Calculated properties

Crystal  System  Theory  Result
gaseous Co(acac)3  acac: acetylacetonate  PBE0-D3(BJ)  Co-O distance (centre to ligand) 1.875 Å; intrinsic atomic orbital charge on the central Co 1.35 e; Bader charge on the central Co 1.58 e
gaseous Co(OAc)2⁺  triplet, cation of: bis(acetato)cobalt  ωB97X-D3(BJ)  Co-O distance (center to ligand) 1.863 Å; smallest O-Co-O angle 69 degrees; largest O-Co-O angle 180 degrees
gaseous Co(OMe)2⁺  quintet, cation of: dimethoxocobalt  ωB97X-D3(BJ)  Co-O distance (center to ligand) 1.679 Å; O-Co-O angle 169 degrees
gaseous Co(OH)2⁻  triplet, anion of: dihydroxocobalt  ωB97X-D3(BJ)  Co-O distance (center to ligand) 1.845 Å; O-Co-O angle 180 degrees